DFT results

A Ba_Hf-S_O pair in monoclinic hafnium dioxide (space group P21/c) (charge +1, spin 1/2, on the O site with 3 Hf at a mean 2.08 Å, about C1 symmetry, nucleus: O with 1 S at 1.66 Å, 2 Hf at 2.19 to 2.27 Å and 1 Ba at 2.59 Å, 1.66 Å from the atom with the most spin) was studied in HSE06 hybrid DFT (remark: this charge is never the stable one), where its net p-electron spin within the atom's projector augmented-wave sphere equals 0.093 electrons.

Within HSE06 hybrid DFT, a Ga_Al-Y_Al pair in α-aluminium oxide (space group R-3c) (charge +1, spin 1/2, about C1 symmetry, nucleus: O with 4 Al at 1.87 to 2.02 Å, 2.43 Å from the atom with the most spin) is found to have a net p-electron spin within the atom's projector augmented-wave sphere of 0.119 electrons.